We ran HSE06@PBE on ferroelectric lithium niobate(112̄0) surface (R3c, #161) (t_film = 10.4 Å) and found that its calculated band gap Eg is 5.04 eV. Experiment gives LiNbO3 (R3c) an optical gap of 3.9 eV (single crystal, 298 K, approximate, absorption edge near 320 nm, undoped, unreduced).

When a (110) slab of AlAs (aluminum arsenide) (about 12 Å thick, with antimony in place of the outermost arsenic) is calculated with PBE0@PBE, the calculated band gap Eg is 1.71 eV.

When B4 N3 P1(112̄0) surface (P3m1, #156) (t_film = 4.0 Å) is calculated with r2SCAN meta-GGA, the calculated band gap Eg is 0.53 eV.

We ran HSE06@PBE on PbFCl-type zirconium oxysulfide(100) surface (t_film = 7.2 Å) and found that its calculated band gap Eg is 2.98 eV.